Q: What does rMS-RPBEl give for Co5PdHfGe4 (Amm2, no. 38) (remark: doubtful: it includes the strain energy of another functional's geometry)?
A: The energy of mixing ΔE_mix (reference states: Co6HfGe4 and Pd6HfGe4, both in space group P-6m2) is 27.76 meV atom⁻¹.